According to DFT-PBEsol, hexagonal Ca₂Zn₃Al (No. 194) has an average DOS within approximately ±0.4 eV of the Fermi level of 0.420 states/eV per atom. At the GAM level, a Ti substitutional on Cr in cubic HfCrRuAl (No. 216) (1/8 substitution) shows a calculated gap between the highest occupied and lowest unoccupied levels of 0.000 eV. According to DFT-r2SCAN, monoclinic Ti₄CoIr₃Ge₄ (No. 6) has a volume of 14.8 A^3/atom. At the DFT (LDA) level, a Co substitutional on Ta (4-fold site) in orthorhombic Ta₅B₂P (No. 69) (1/20 substitution) shows an average DOS within approximately ±0.4 eV of the Fermi level of 0.319 states/eV per atom, a spin polarisation of the electronic states near the Fermi level of -3.50 %, a total spin moment m_s of the cell of 0.369 μ_B and a largest atomic spin magnetic moment of 0.308 μ_B.